Computed values

Crystal  Space group  System  Functional  Remark  Result
trigonal HfSiCSn  No. 156  constrained to the GeSiCSn lattice  hybrid DFT (HSE06)  without LO-TO splitting  highest Γ-point phonon frequency 638 cm⁻¹
tetragonal HfZrMo2Si2  No. 107  -  MS0  doubtful: it includes the strain energy of another functional's geometry  enthalpy of formation -0.53 eV/atom